{"compound": "H1 I2 Rb1", "space_group": "C2/c, monoclinic", "method": "TASK", "mean electron mass [m_e]": 1.14}
{"compound": "Ba3LaO4", "space_group": "C2/m", "system": "-4.5% biaxial strain in the (001) plane", "method": "HISS", "volume [Å³/atom]": 18.6}
{"compound": "Hf2SnS4Se2", "space_group": "P-3m1", "method": "r2SCAN+D3(BJ)-ATM", "calculated band gap [eV]": 0.83}
{"compound": "ordered In0.25Ga0.75As", "space_group": "Pmm2, orthorhombic", "system": "-0.5% biaxial strain in the (010) plane", "method": "DFT-PBEsol", "energy relative to the unstrained cell [meV/atom]": 0.509, "mean in-plane stress, positive in tension [GPa]": -0.686}
{"compound": "Hf3Ru2Pd", "space_group": "P4/mmm", "method": "DFT-r2SCAN", "density of states within about 0.2 eV of the Fermi level [states/eV per atom]": 0.565, "Drude plasma energy (mean over directions) [eV]": 4.692, "Drude plasma energy (in the basal plane) [eV]": 4.394, "Drude plasma energy (along c) [eV]": 5.238, "resistivity times mean free path, ρλ (mean over directions) [10⁻¹⁶ Ω m²]": 11.62, "resistivity times mean free path, ρλ (in the basal plane) [10⁻¹⁶ Ω m²]": 13.03}
{"compound": "Ti2Pt2SnSi (titanium platinum tin silicide)", "space_group": "P-4m2, tetragonal", "method": "DFT-r2SCAN", "volume [Å³/atom]": 18.3}
{"compound": "Ge5Si2C", "space_group": "Cmm2", "system": "at 16 GPa", "method": "GFN1-xTB (tight binding)", "remark": "without LO-TO splitting", "top optical phonon [cm-1]": 634}
{"compound": "B1 C3 Hf2 Zr4", "space_group": "C2, monoclinic", "method": "DFT-r2SCAN", "volume [Å³/atom]": 15.8}
{"compound": "HgPb3STe3", "space_group": "R3m", "method": "rev-vdW-DF2", "energy of formation [eV/atom]": -0.21}
{"compound": "Li1 S1 Te2", "space_group": "Cm, monoclinic", "method": "DFT-HSE06", "volume [Å³/atom]": 26.2}
{"compound": "beta-MoB", "space_group": "Cmcm", "method": "DFT-PBEsol", "density of states within about 0.2 eV of the Fermi level [states/eV per atom]": 0.446, "mean Fermi velocity [10⁵ m/s]": 5.904}
{"compound": "Y2NiZn intermetallic", "space_group": "P4/mmm, tetragonal", "method": "rMS-RPBEl", "energy of formation [eV/atom]": -0.36}
{"compound": "CoPdAgIn intermetallic", "space_group": "Pmmm, orthorhombic", "system": "on the lattice of PtPdAgIn", "method": "DFT-PBEsol", "lowest optical phonon at the zone centre (negative if imaginary) [cm⁻¹]": 65.13}
{"compound": "Co2Ni3Ru3 intermetallic", "space_group": "Immm, orthorhombic", "method": "DFT-r2SCAN", "remark": "doubtful: two programs disagree under PBEsol", "energy of mixing from CoNi3 and CoRu3 in the P4/mmm structure [meV/atom]": 42.84}
{"compound": "MnFePdGa", "space_group": "F-43m", "method": "DFT-HSE06", "remark": "doubtful", "energy of formation [eV/atom]": -0.23}
{"compound": "InGa3P4", "space_group": "Pm", "system": "at 1.5 GPa", "method": "DFT-HSE06", "calculated smallest direct gap [eV]": 1.895}